Calculated properties

With CCSD(T)//ωB97X-D3(BJ), we obtain for e + CCl2BrI → I + CCl2Br+ + 2e (dissociative ionization, gas phase) a thermochemical threshold at 0 K of 9.62 eV.
With r²SCAN+rVV10, we obtain for a (111)-oriented SrTiO3/CaZrO3 perovskite superlattice (3 and 1 cation planes in turn, stress-free, space group R3, pseudocubic axes a ≤ b ≤ c) (remark: not checked against measurements; the cell is polar, so this may be a frozen ferroelectric's response; omits the quantum motion that keeps real SrTiO3 non-polar) an ionic polarization calculated from formal charges of 19.7 μC/cm².
With PBE0-D3(BJ)//ωB97X-D3(BJ), we obtain for the gas-phase dissociative ionization e⁻ + BCl2(OEt) → BCl(OEt) + Cl⁺ + 2 e⁻ (remark: not checked against measurements) a thermochemical threshold at 0 K of 18.05 eV.
With ωB97M-V/C-PCM//B3LYP-D4 with no outer waters, we obtain for the aqueous half-reaction [Mn(OH)3(H2O)3] + H⁺ + e⁻ ⇌ [Mn(OH)2(H2O)3] + H2O (remark: the same calculation in ωB97M-V/SMD missed its lab check) a standard electrode potential vs SHE of 0.66 V.
With rev-vdW-DF2, we obtain for Ir(MeCp) adsorbed on Ir(111) precovered with 5.0 O per nm² (1.61 nm² cell) (remark: this method missed its lab check on clean surfaces; the clean surface's cell may differ in width) an E_ads − E_ads(clean surface), positive if weaker of 0.10 eV.
With LAK on r²SCAN geometries, we obtain for GaAs (F-43m) with O on 3.12% of the As sites (6.9×10²⁰ cm⁻³) (periodic array of neutral dopants, at the undoped r2SCAN lattice, no spin-orbit coupling) (remark: not checked against measurements; its carriers are neither clearly free nor bound) a conduction band energy at the L point with respect to the CBM in the pristine host of 0.269 eV.
Calculations on CH3/W(110) with r²SCAN+rVV10//rev-vdW-DF2 (remark: the same calculation in rev-vdW-DF2 missed its lab check) yield an adsorption energy E_ads (negative = bound) of -2.76 eV and a formation energy ΔE_f with respect to gaseous CH4 and H2 of -0.41 eV.
Calculations on the gas-phase reaction SiCl2(NMe3) → SiCl2 + NMe3 with a collision-limit estimate on r²SCAN-D4//PBE0-D3(BJ) (remark: not checked against measurements) yield an upper-bound log10 k(p→∞) at 200 °C, with k in s⁻¹ of 5.8, an upper-bound log10 k(p→∞) at 300 °C, with k in s⁻¹ of 8.0 and an upper-bound log10 k(p→∞) at 400 °C, with k in s⁻¹ of 9.5.